Simulation summary

crystal; system; theory; remark; ΔE_vac vs. the unmodified surface (referenced to the potential deep in the slab) [eV]
HCl/hydroxylated m-ZrO2(001), θ(HCl) = 3.7 nm⁻², bridging OH before adsorption 7.5 nm⁻²; in-plane supercell area: 1.07 nm2; rev-vdW-DF2//r2SCAN+rVV10; -; 1.22
initially bare rutile TiO2(110), after replacing 7.8 O per nm² by S; in-plane supercell area: 1.15 nm2; r2SCAN+rVV10; sensitive to the slab's thickness; 0.61